DFT results

A neutral Ga vacancy (site 2 of 4) in Ga2AlN3 (P3m1) (48-atom cell, from the pure elements) was studied in PET-OMat-S (machine-learned potential), where its E_f equals 6.76 eV.

A neutral S vacancy (next to 3 Ta) in TaMoS2Se2 (P3m1) (24-atom cell) was studied in optB88-vdW (remark: doubtful), where its mean density of states in a window of roughly ±0.4 eV centred on EF equals 0.328 states/eV per atom.

SnSi2CGe2(100) (I-4m2, no. 119) (3.7 Å thick layer) was studied in DFT-PBEsol (remark: doubtful), where its electron work function equals 4.15 eV.

Within DFT-PBE, the (010) surface of HfIn (Pnma) (6.1 Å film) is found to have a mean density of states in a window of roughly ±0.2 eV centred on EF of 1.109 states/eV per atom.

Sc3InN4 (C2/m, no. 12) was studied in optB88-vdW, where its theoretical widest DOS gap near the Fermi level EF equals 0.850 eV and its theoretical HOMO-LUMO energy gap ΔEHL equals 0.850 eV.

The Bi_Ti defect in 1T-TiS2 (substitution level 1/9) was studied in rev-vdW-DF2 (remark: doubtful), where its mean density of states in a window of roughly ±0.4 eV centred on EF equals 0.231 states/eV per atom.

In the lab, bulk HfSi2 (Cmcm) shows a band gap of 0 eV (metallic, no gap). C49 HfSi2(001) (Cmcm, no. 63) (7.3 Å thick layer) was studied in DFT (r2SCAN), where its theoretical energy band gap equals 0.00 eV.

HfZrO4 (P2_1, no. 4) was studied in DFT-PBEsol, where its theoretical energy band gap equals 4.06 eV.